Computed values

crystal & space group & system & experiment & functional & remark & result \\
\hline
Ba$_2$SrO$_3$ & Immm, no. 71 & Ba-site La & - & DD-RSH-CAM & further charges may be stable & (0/+) level relative to the valence band maximum 4.89 eV; (0/+) level's depth below the conduction band minimum 0.00 eV \\
Li$_2$PtH$_6$ (lithium hexahydridoplatinate(IV)) & Fm-3m, no. 225 & Pt interstitial & - & r2SCAN with HSE06 band edges & further charges may be stable & number of singly occupied orbitals in the +4 charge state 0.00; number of singly occupied orbitals in the +3 charge state 1; number of singly occupied orbitals in the +2 charge state 0.00; number of singly occupied orbitals in the +1 charge state 1; number of singly occupied orbitals in the 0 charge state 0.00; number of singly occupied orbitals in the -1 charge state 1 \\
BaNb$_2$O$_6$ (barium metaniobate) & Pbam, no. 55 & O-site N, Wyckoff position 4h (0.11, 0.8, 0.5) & - & HSE06 & - & (2+/3+) level relative to the valence band maximum 1.50 eV; (2+/3+) level's depth below the conduction band minimum 2.58 eV \\
VS$_2$ (vanadium(IV) sulfide) & Fmm2, no. 42 & - & - & r2SCAN+rVV10 & - & energy of exfoliation 20.3 meV Å⁻²; E$_{exfoliation}$ 59 meV/atom; exfoliation energy for a more favorable stacking order 21.7 meV Å⁻²; single-layer ionization energy (IE) 6.30 eV \\
K2Ca6Si4O15 & P2/c & F on O's site, site 4g at 0.29 0.49 0.99 & - & r2SCAN with HSE06 band edges & - & E$_{ZPL}$ (hole capture, initial charge -1) 5.26 eV; lattice relaxation energy for hole capture by the -1 charge state 1.45 eV; average phonon energy for hole capture in charge state -1 73 meV; lower-bound estimate of the Huang–Rhys parameter S for hole trapping in charge state -1 19.8; classical NMP hole-capture barrier (initial charge state -1) 2.49 eV; peak emission energy E$_{em}$ for hole capture at charge -1 (if radiative) 3.81 eV \\
Cs(NH3)NH2 & Pnma & interstitial Li, in equilibrium with the phases into which the crystal would decompose & - & r2SCAN with HSE06 band edges & - & formation energy E$_f$ of the defect with charge +1 for a Fermi level at the top of the valence band -1.60 eV; formation energy E$_f$ of the defect with charge 0 for a Fermi level at the top of the valence band 2.20 eV \\
ZrS$_2$ (zirconium disulphide) & R-3m, no. 166 & S interstitial & - & DD-RSH-CAM & further charges may be stable & (2-/0) level relative to the valence band maximum 1.78 eV; (2-/0) level's depth below the conduction band minimum 0.04 eV \\
HfCoSi (001) surface & Pnma, no. 62 & Co termination above Si & - & r²SCAN & - & m$_{loc}$ of the uppermost Co sites 1.71 μB \\
Cu$_2$MgSnTe$_4$ & I-4, no. 82 & Mg-on-Sn antisite, growth conditions most conducive to defect formation & - & r2SCAN+rVV10 with HSE06 band edges & further charges may be stable & midgap formation energy 1.10 eV \\
Rb$_2$NaAl$_6$F$_{21}$ & C2, no. 5 & Rb-site Ba & - & r2SCAN with HSE06 band edges & further charges may be stable; By its imaginary polar vibration the perfect crystal would distort at 0 K, and these numbers are for the undistorted form & number of singly occupied orbitals in the +1 charge state 0.00; number of singly occupied orbitals in the 0 charge state 1 \\
wurtzite-stannite Cu$_2$HgGeS$_4$ & Pmn2$_1$, no. 31 & S-site N, at (0, 0.71, 0.65), Wyckoff 2a & - & r2SCAN with HSE06 band edges & - & number of singly occupied orbitals in the 0 charge state 1; number of singly occupied orbitals in the -1 charge state 0.00 \\
ordered Sr$_{0.25}$Ca$_{0.75}$F$_2$ (221) surface & Pm-3m, no. 221 & half a plane of F termination above SrCa, from the bulk band edges & - & HSE06 & - & E$_{vac}$ − E$_{CBM}$ -0.30 eV \\
orthorhombic yttrium(III) fluoride & Pnma, no. 62 & Y interstitial & - & HSE06 & - & (2+/3+) level relative to the valence band maximum 7.01 eV; (2+/3+) level's depth below the conduction band minimum 3.24 eV; (+/2+) level relative to the valence band maximum 7.74 eV; (+/2+) level's depth below the conduction band minimum 2.50 eV; (0/+) level relative to the valence band maximum 8.25 eV; (0/+) level's depth below the conduction band minimum 2.00 eV \\
Ag$_3$Sn$_2$Ge$_3$P$_6$ & I-43m, no. 217 & P-site Si, growth conditions most conducive to defect formation & - & r2SCAN with HSE06 band edges & - & midgap formation energy 0.57 eV \\
4H-carborundum & - & C-site Cd, 2b site (1/3, 2/3, 0.44) & - & r2SCAN with HSE06 band edges & further charges may be stable & (0/+) level's depth below the conduction band minimum 1.16 eV; (-/0) level relative to the valence band maximum 2.75 eV; (-/0) level's depth below the conduction band minimum 0.39 eV \\
wurtzite zinc monoxide (10-10) surface & P6$_3$mc, no. 186 & ZnO termination above ZnO, from the bulk band edges & electron affinity = 4.6 eV (single crystal, (10-10) face, sputtered and annealed, extrapolated to time zero after annealing, ARUPS) & r²SCAN & - & E$_{vac}$ − E$_{CBM}$ 4.94 eV \\
Pb$_2$O$_3$ (dilead trioxide) & P2$_1$/c, no. 14 & O-site F, 4e site (0.37, 0.13, 0.76), in equilibrium with the decomposition products of the host & - & r2SCAN with HSE06 band edges & further charges may be stable & midgap formation energy 0.33 eV \\
Ga$_4$Al$_5$ (100) surface & Cmmm, no. 65 & Ga$_2$Al termination above 3 Al & - & r²SCAN & - & surface energy σ 0.70 J/m^2 \\
BaSr2TiO5 & Immm & (100) surface, ending in BaSr2TiO5 over BaSr2TiO5 & - & r²SCAN & - & perpendicular relaxation of the outermost titanium atoms away from the slab's central plane -0.18 angstrom; perpendicular relaxation of the outermost strontium atoms away from the slab's central plane 0.06 angstrom; perpendicular relaxation of the outermost barium atoms away from the slab's central plane -0.35 angstrom \\
ZrSiO$_4$ (zirconium(IV) silicate) & I4$_1$/amd, no. 141 & Al–Al defect pair (Al$_{Si}$–Al$_{Si}$) & - & r²SCAN & - & (2-/0) level relative to the valence band maximum 0.26 eV \\
Cd5ZnO6 & C2/m & neutral Zn vacancy, Zn-rich & - & r²SCAN & - & formation energy 4.60 eV \\
beta-plumbous oxide & Pbcm, no. 57 & Pb-site Li & - & HSE06 & further charges may be stable & (0/+) level relative to the valence band maximum 0.20 eV; (0/+) level's depth below the conduction band minimum 2.76 eV; (-/0) level relative to the valence band maximum 0.39 eV; (-/0) level's depth below the conduction band minimum 2.56 eV \\
SrSnV2O8 & C2/c & V vacancy, in the growth that favours it most & - & r2SCAN with HSE06 band edges & - & formation energy E$_f$ of the defect with charge -4 for a Fermi level at the top of the valence band 20.61 eV; formation energy E$_f$ of the defect with charge -5 for a Fermi level at the top of the valence band 24.38 eV \\
SmCo2In & Pmma, #51 & (001) slab, outermost layer In, subsurface Sm & - & r²SCAN & 4f moments left out & m$_{loc}$ of the uppermost Co sites 1.79 μB \\